Computed values

Crystal, System, Functional, Remark, BDE(0 K) [eV]
gas-phase atomization of AgH to Ag + H, -, PBE0-D3(BJ)//ωB97X-D3(BJ), not checked against measurements, 2.17
gas-phase dissociation FeCpMe(CO) → FeCpMe + CO, -, r2SCAN-D4//ωB97X-D3(BJ), not checked against measurements; a structure keeps a stray imaginary mode, 1.44
the gas-phase dissociation RhMe3 → RhMe2 + CH3, -, r2SCAN-D4//ωB97X-D3(BJ), not checked against measurements, 2.45
splitting of a free SnF2Cl2 molecule into neutral SnF2Cl and Cl fragments, -, r2SCAN-D4//ωB97X-D3(BJ), not checked against measurements, 3.49
dissociation of gaseous AgCl(C2H4) into AgCl and C2H4, -, r2SCAN-D4//ωB97X-D3(BJ), not checked against measurements, 1.34
gas-phase atomization of SbCl to Sb + Cl, -, B2GP-PLYP-D3(BJ)//ωB97X-D3(BJ), not checked against measurements, 3.07
gas-phase dissociation Hf(OtBu)2 → Hf(OtBu) + OtBu, -, r2SCAN-D4//ωB97X-D3(BJ), not checked against measurements, 5.00
gas-phase dissociation ScEtCl2 → ScEtCl + Cl, -, r2SCAN-D4//ωB97X-D3(BJ), not checked against measurements, 5.42
the gas-phase dissociation Al(vinyl)Cl2 → AlCl2 + C2H3, -, PBE0-D3(BJ)//ωB97X-D3(BJ), not checked against measurements, 3.76
gas-phase dissociation NiPr2 → NiPr + iPr, parent molecule: diisopropylaminyl radical, ωB97M-V//ωB97X-D3(BJ), not checked against measurements, 3.07
the gas-phase dissociation Hacac → CH3C(O)CHC(CH2)OH + H, parent molecule: acetylacetone (enol), PBE0-D3(BJ)//ωB97X-D3(BJ), not checked against measurements, 3.74
gas-phase dissociation GaCpCl2 → GaCpCl + Cl, -, B2GP-PLYP-D3(BJ)//ωB97X-D3(BJ), not checked against measurements, 4.15